Simulation summary

LAK on r2SCAN geometries predicts that an O atom (neighbours Zn at 2.03 Å (which has 5 O), Zn at 2.09 Å (4 O), In at 2.15 Å (5 O), In at 2.27 Å (5 O); 2.82 Å from the defect) at an O vacancy (charge +1; the missing O was bonded to 3 In and 1 Ga; nearest metals In at 2.1 Å, In at 2.3 Å, Ga at 2.3 Å, In at 2.5 Å and Ga at 3.4 Å) in amorphous-phase InGaZnO$_{4}$ (remark: a learned potential made the glass; it may ionize in a larger cell; this form is never the stable one in HSE06) has a N$_{s}$↑ − N$_{s}$↓ in the atom's PAW sphere of 0.006 electrons and a p spin population ρ$_{p}$ inside the atom's PAW sphere of 0.037 electrons.